Within HSE06, substitutional Ca on the Ho site in Bi2ClHoO4 in P4/mmm (1 in 4) (remark: doubtful) is found to have a calculated widest gap near the Fermi level of 2.323 eV, a net spin moment of the cell of 11.5 μB and a largest spin moment on one atom of 3.931 μB.
Within r2SCAN, C2CoSc(100) surface in P4/nmm (8.3 Å film) is found to have a mean distance to the nearest neighbour of 1.740 Å, a distance between the film's outermost nuclei of 6.745 Å and a shortest distance between two atoms of 1.334 Å.